First-principles data

compound	symmetry	method	DOS near E_F (about ±0.2 eV) [states/eV per atom]
MgY₃Ir₃Zn₂	Amm2	HSE12s	0.414